crystal	symmetry	case	functional	remark	highest phonon wavenumber at q = 0 (without LO–TO splitting) [cm⁻¹]
AlSCl	#156	+1.5% [1-100] uniaxial strain, lateral dimensions fixed	DFT (LDA)	without LO-TO splitting	574
Zr4PdHg	P4/mmm	-	DFT-HSE06	without LO-TO splitting	222
PdPtCo2Si2	#99	ε_[110] = +2.25%, uniaxial	DFT-r2SCAN	without LO-TO splitting	436
PdSe2F	#20	ε_[100] = +3%, uniaxial	DFT-r2SCAN	without LO-TO splitting	322